DFT results

MnZnP2O7 in P-1 by r2SCAN+U → energy above the convex hull 30 meV/atom, density ρ 3.83 g/cc
Ga4SrBaO8 in P-31m by DFT-HSE06 → theoretical band gap 4.59 eV
RhIrAl2 in P4/mmm by DFT-r2SCAN → ε2^inter(3 eV) 12, ε2^inter(5 eV) 6.2
PtNiCuO4 in Imma by DFT-HSE06 → theoretical band gap 1.11 eV
C6H10N6O4 in P-1 by DFT-HSE06 → theoretical min. direct gap 5.68 eV, theoretical E_gap with SO coupling 5.63 eV
FeBiSe in Pbca by DFT-r2SCAN → volume 22.5 Å³ per atom
C15H12Cl4N4S4 in C2/c by r2SCAN+rVV10 → C 2p electron count per atom (filled states) 2.8, occupied C 2p band centre relative to the VBM -4.58 eV, H 1s electron count per atom (filled states) 0.7, occupied H 1s band centre relative to the VBM -5.48 eV, N 2p electron count per atom (filled states) 3.6, occupied N 2p band centre relative to the VBM -4.26 eV
PtIr2Rh in Pmm2 by DFT-r2SCAN → small-sphere absorption in water over the 400–700 nm range 7.0 μm²/μm³, small-sphere absorption in water over the 700–1350 nm range 1.5 μm²/μm³
Au8PtPd2 in C2/m by DFT-r2SCAN → Pd 4d contribution to N(EF) in states per eV per Pd atom 0.33, Pt 5d contribution to N(EF) in states per eV per Pt atom 0.36, Au 5d contribution to N(EF) in states per eV per Au atom 0.082
Ga2CaSr2Ge2 in Immm by DFT-r2SCAN (remark: metallic, and in good metals electrons carry most of the heat) → Pugh's ratio B/G 1.43, P-wave velocity VP 4.45 km s⁻¹, transverse wave speed cT 2.68 km s⁻¹, mean sound velocity vm 2.97 km s⁻¹, Debye temperature 296 K, lower limit of lattice thermal conductivity 0.62 W/(m K)
Rb4TlY3O8 in R-3m by r2SCAN shifted to the HSE06 gap → refractive index at 589 nm (E ⊥ c) 2.00, refractive index n in the crystallographic c direction at λ = 589 nm 1.89
In2MgSrI6 in R3 by r2SCAN+rVV10 → mean Bader atomic volume of strontium 20.3 Å3, mean Bader atomic volume of magnesium 6.6 Å3, mean Bader atomic volume of indium 35.0 Å3, mean Bader atomic volume of iodine 52.5 Å3
Pd17La7P12 in C2/m by DFT-r2SCAN → 44 component of the elastic stiffness tensor in Voigt notation 45.5 GPa, 55 component of the elastic stiffness tensor in Voigt notation 54.5 GPa, 66 component of the elastic stiffness tensor in Voigt notation 46.2 GPa, 15 component of the elastic stiffness tensor in Voigt notation 8.8 GPa, 25 component of the elastic stiffness tensor in Voigt notation -0.9 GPa, 35 component of the elastic stiffness tensor in Voigt notation -6.7 GPa
Sr2CuRh3O8 in Cm by DFT-r2SCAN → magnetic moment 0.00 Bohr magnetons per atom
IrMo3B3 in Cmcm by DFT-r2SCAN → mean ε2 over 800–2500 nm (interband only, no Drude term) 60
CoLiCsSe2 in I-4m2 by DFT-r2SCAN → critical temperature for antiferromagnetic order 123 K, TMF 284 K, θCW -272 K, spin-wave bandwidth 54 meV, maximum magnon velocity 24 km s⁻¹
Ca4EuO10B3 in Cm by DFT-r2SCAN → local magnetic moment on Eu 5.93 μB
Pt3LaGe2 in P6_3/mmc by DFT-r2SCAN → E_form -0.85 eV/atom
SnCdTl2Br6 in R3 by r2SCAN+rVV10 → Tl 6s electron count per atom (filled states) 2.0, occupied Tl 6s band centre relative to the VBM -4.12 eV, Tl 6p electron count per atom (filled states) 0.8, Cd 4d electron count per atom (filled states) 10, occupied Cd 4d band centre relative to the VBM -8.17 eV, Sn 5s electron count per atom (filled states) 1.9
IrFeAs6 in C2/m by DFT-r2SCAN → electronic density of states at the Fermi level N(EF) 0.029 per eV per atom
Ag5AsO4F2 in Amm2 by r2SCAN shifted to the HSE06 gap → n(0) 2.05, clamped-ion dielectric permittivity ε(∞) 4.21, refractive index at a wavelength of 589 nm 2.20, birefringence Δn at long wavelengths 0.035, birefringence at 589 nm 0.031, threshold energy for direct absorption of 1 per micrometer 2.18 eV
BiZnTi4 in Cmmm by DFT-r2SCAN → mean Bader atomic volume of titanium 14.7 Å3, mean Bader atomic volume of zinc 20.0 Å3, mean Bader atomic volume of bismuth 28.3 Å3
MnK2O4 in Pnma by r2SCAN+U → hydrostatic pressure coefficient of the energy gap -22.9 meV/GPa, theoretical hydrostatic deformation potential of the gap (dE_g/dlnV) 0.70 eV, theoretical V(∂Eg^dir/∂V) 0.70 eV, d ln μ/d ln V of the magnetic moment μ 0.11, modulus of hydrostatic compression 30.5 GPa
Zn4IrRh5 in P4/mmm by DFT-r2SCAN → lightness (L*) 83, colour parameter a* 1, yellowness (b*) 2, chroma (C*ab) 3